DFT results

We ran r²SCAN on ClF3PdRb2 [Amm2] (shear strain of +4.5% between the [001] and [010] directions) and found that its theoretical E_g is 1.95 eV.
We ran r2SCAN0 on Ga2AlAs3 [P3m1] and found that its theoretical E_g is 2.55 eV.
We ran HSE on ZrTiTa2Nb4Ge4 [I4mm] and found that its theoretical E_g is 0.00 eV.
When LuSSi [P4/nmm] is calculated with GGA-PBEsol, the theoretical E_g is 0.00 eV.
We ran HISS on Br3H2 [Fdd2] and found that its theoretical E_g is 0.00 eV.
When CaHgO2 [P63/mmc] is calculated with LAK, the theoretical E_g is 2.62 eV.
We ran PBEsol+DMFT on fcc vanadium and found that its theoretical E_g is 0.00 eV. As measured, V (Im-3m) has a band gap of 0 eV (a metal, no gap).
When La4Lu2O9 [P-3m1] is calculated with HSE, the theoretical E_g is 5.46 eV.